Computed values

DFT (r2SCAN) gives Y4AsSe3 in Cmmm a bare plasma frequency ω$_{pl}$ of 4.53 eV, a √⟨v_F²⟩ of 6.85 ×10⁵ m/s, an interconnect figure of merit ρλ of 17.5 ×10⁻¹⁶ Ω m², a plasma frequency along the direction where it is lowest of 4.26 eV, a maximum plasma energy ħω_p of 4.77 eV and a resistivity scaling figure of merit ρλ for the best axis of 16.2 ×10⁻¹⁶ Ω m².
DFT (r2SCAN) predicts that monoclinic Na$_{5}$CeO$_{5}$ in #12 has a Bader partial charge averaged over Na sites of 0.85 e, a Bader partial charge averaged over Ce sites of 2.27 e and a Bader partial charge averaged over O sites of -1.31 e.
DFT (r2SCAN) predicts that CsAuO2 in Cmcm has a magnitude of e²qQ/h at the O site of 8.79 MHz and a highest nuclear quadrupole resonance frequency of oxygen of 2.57 MHz.
DFT (r2SCAN) predicts that trigonal Nb$_{4}$V$_{2}$Mo$_{3}$ in #164 has a B$_{0}$ of 189 GPa.
DFT (r2SCAN) gives orthorhombic Cu$_{10}$Mn$_{2}$Fe$_{3}$Sn$_{5}$S$_{20}$ in #23 a CBM effective mass of 2.70 m0.
DFT (r2SCAN) gives hexagonal BaMg$_{6}$In$_{4}$ in #187 an unscreened Drude ħω_p of 3.77 eV, an unscreened plasma energy (minimum over polarisation directions) of 3.58 eV, a lowest bulk plasmon energy of 10.95 eV, a LSPR quality factor −ε′/ε″ (λ = 633 nm) of 0.40, a solar absorptance α$_{s}$ (opaque) of 32 % and a fraction of daylight transmitted by a 10-nm-thick film of 14 %.
DFT (r2SCAN) gives Cu3SnF8 in C222 a DOS at E$_{F}$ with SOC of 0.53 per eV per atom.
DFT (r2SCAN) gives the 119Sn Mössbauer spectrum of SrAu2GaSn in I-4m2 a Sn IS vs. CaSnO$_{3}$ or SnO$_{2}$ of 1.98 mm/s, a ΔE$_{Q}$(Sn) of 0.82 mm/s, a principal EFG component V$_{zz}$ at the Sn site of -9.84 ×10²¹ V/m² and a η of the EFG at Sn of 0.00.
DFT (r2SCAN) gives tetragonal Sc$_{4}$Rh$_{3}$Pd in #123 a wavelength of the reflectance dip of 430 nm and a dip reflectivity R$_{dip}$ of 27 %.
DFT (r2SCAN) gives orthorhombic ZrAu$_{4}$ in #62 a minimum Au–Au interatomic distance of 2.82 Å and a nearest-neighbour Zr–Au distance of 2.88 Å.
r²SCAN+rVV10 gives rhombohedral SrTl$_{2}$Po$_{2}$ in #166 a principal EFG component V$_{zz}$ at the Sr site of 0.29 ×10²¹ V/m², a η of the EFG at Sr of 0.00, a magnitude of e²qQ/h at the Sr site of 2.11 MHz, a highest nuclear quadrupole resonance frequency of strontium of 0.351 MHz, a principal EFG component V$_{zz}$ at the Tl site of 0.32 ×10²¹ V/m² and a η of the EFG at Tl of 0.00.
r²SCAN+rVV10 predicts that monoclinic NbTe$_{2}$I$_{2}$ in #12 has a 5p orbital population per I atom (occupied states) of 5.2 and an occupied I 5p band center relative to the valence band maximum of -2.74 eV.